| Formula | System | Method | Remark | Result |
|---|---|---|---|---|
| CH2CO_ads on rhodium (100) | - | rev-vdW-DF2 | this method missed its lab check | E_ads (negative if bound) -2.27 eV; formation energy relative to CH4(g), H2O(g) and H2(g) 1.59 eV |
| Cl2* on bixbyite In2O3(111) fluorinated with 3.4 bridging F per nm² | molecularly adsorbed at 0.56 per nm² | ωB97M-V//r2SCAN+rVV10 | not checked against measurements | adsorption energy E_ads (negative = exothermic) -0.55 eV |